First-principles data

PET-OMat-S+D3(BJ) (machine-learned potential) run on tetragonal Zn2SiO4 (I-42m, No. 121) finished: lowest optical phonon at the zone centre (negative if imaginary) = 137.8 cm⁻¹, mean lattice thermal conductivity at 300 K = 18.84 W/(m K), lattice thermal conductivity across the c axis at 300 K = 17.30 W/(m K), lattice thermal conductivity along the c axis at 300 K = 21.93 W/(m K), mean lattice thermal conductivity at 300 K with a single isotope of each element = 19.68 W/(m K)
r2SCAN+rVV10 run on Hf3Te5Se (R3) finished: elastic constant C33 = 33.57 GPa, elastic constant C44 = 12.28 GPa, Poisson's ratio (Hill average) = 0.201
HSE06 run on tetragonal AuPO4 (I-4, No. 82), on the lattice of AuAsO4 finished: calculated smallest direct gap = 3.244 eV
PET-OMat-S (machine-learned potential) run on tetragonal La2MnO4 (I4/mmm, No. 139) (remark: not the ground state) finished: elastic constant C44 = 29.39 GPa, Poisson's ratio (Hill average) = 0.320, longitudinal speed of sound in a polycrystal = 5.438 km/s, transverse speed of sound in a polycrystal = 2.800 km/s, elastic Debye temperature = 376.5 K
rMS-RPBEl run on rhombohedral Y2MoAl3 (R-3m, No. 166) finished: calculated band gap = 0.00 eV
SevenNet-0 (machine-learned potential) run on rhombohedral Ba2Ir2Zn (R-3m, No. 166) (remark: doubtful: it relaxed to a cell whose proportions differ from the given one's by over 8%) finished: volume = 36.7 Å³/atom
HSE06 run on tetragonal RbIn4I5 (I4/m, No. 87) finished: calculated band gap = 2.41 eV
HSE06 run on orthorhombic TaMoPtNi (Pmmm, No. 47) finished: volume = 14.5 Å³/atom
PET-MAD-S 1.6 (machine-learned potential) run on rhombohedral HfW2C2 (R-3m, No. 166) (remark: without LO-TO splitting) finished: top optical phonon = 636 cm-1
PBEsol run on TaCu (P4/nmm) (remark: doubtful: the cell is unstable against strain in DFT) finished: elastic constant C11 = 124.9 GPa, elastic constant C12 = 280.9 GPa, elastic constant C13 = 164.8 GPa, elastic constant C33 = 282.3 GPa, elastic constant C44 = 73.69 GPa
r²SCAN run on GaIn3As4 (P2/m), at 6 GPa finished: volume = 20.7 Å³/atom
r2SCAN+D3(BJ) run on MgCd2S2Se (I-4m2), on the lattice of MgZn2S2Se finished: calculated smallest direct gap = 2.369 eV
WC run on Re2CoAl3 (P4/mmm) (remark: doubtful: it includes the strain energy of another functional's geometry) finished: energy of formation = -0.17 eV/atom
r²SCAN run on Sc3Mo (Immm) finished: calculated band gap = 0.00 eV
HSE06 run on Pb2CaAsBr2Cl (P4/mmm), on the lattice of Pb2CaSbBr2Cl (remark: without LO-TO splitting) finished: top optical phonon = 125 cm-1
PBEsol run on monoclinic Cu2CdSiSTe2Se (Cm, No. 8) (remark: without LO-TO splitting) finished: top optical phonon = 428 cm-1
r²SCAN run on LiAgAl2S4 (I-4) finished: hole mass (harmonic mean over directions) = 1.594 m_e
HSE06 run on TiTa2 (I4/mmm) (remark: doubtful: it relaxed to a cell whose proportions differ from the given one's by over 8%) finished: calculated band gap = 0.00 eV
PBEsol run on rhombohedral Sr4Te3 (R-3m, No. 166), at 1.5 GPa finished: volume = 37.6 Å³/atom
rSCAN run on tetragonal AgTaF6 (P4_2/mcm, No. 132) (remark: doubtful: it includes the strain energy of another functional's geometry) finished: energy of formation = -2.97 eV/atom
HSE06 run on orthorhombic La2Au3Ga (Pmm2, No. 25) finished: elastic Debye temperature = 181.7 K
HSE06 run on rhombohedral Zr2Ir3In2 (R-3m, No. 166) finished: volume = 18.9 Å³/atom
PBEsol run on CaLaAgGa (F-43m), on the lattice of CaLaCuGa (remark: without LO-TO splitting) finished: top optical phonon = 186 cm-1
LDA run on orthorhombic ordered GeSe0.75Te0.25 (Cmmm, No. 65) finished: energy of formation = -0.18 eV/atom